DFT results

Crystal, Symmetry, System, Functional, Specific surface energy [J m-2]
Pt4Pd3, Immm, "(010) surface, 9.8 Å film", EAM (force field), 2.02